Calculations on CoCu2Al2 (I4mm) with vdW-DF2 (remark: doubtful: it includes the strain energy of another functional's geometry) yield an E_form of -0.17 eV atom⁻¹.
Calculations on As-site Ge (GeAs) in Cu3AsTe4 (No. 121) (site fraction 1/4) with HSE06 yield a substitution energy of -0.57 eV.
With GGA-PBEsol, we obtain for MnAuO3(100) (No. 11) (4.4 Å thick) (remark: not the ground state) a CBM depth below vacuum of 5.49 eV.
Calculations on Cs3H2F(100) (No. 139) (10.8 Å thick) with rSCAN yield an ionization energy of 2.97 eV.
Calculations on SrPdAl3(100) (No. 107) (10.8 Å thick) with HSE06 yield a calculated band-gap energy of 0.00 eV.
Calculations on Nb-site Pb (PbNb) in monoclinic indium niobate (site fraction 1/4) with r²SCAN yield a calculated largest Eg near the Fermi energy of 2.906 eV and a calculated energy of the lowest unoccupied state relative to the highest occupied state of 0.000 eV.
With GGA-PBEsol, we obtain for neutral Co on the B site (CoB) in CeCo3B2 (No. 191) (supercell size: 36 atoms) a density of states N(E) averaged over approximately EF ± 0.4 eV of 0.786 states/eV per atom.
With GGA-PBEsol, we obtain for ScZr4Cu(110) (No. 123) (6.7 Å thick) a density of states N(E) averaged over approximately EF ± 0.2 eV of 1.631 states/eV per atom.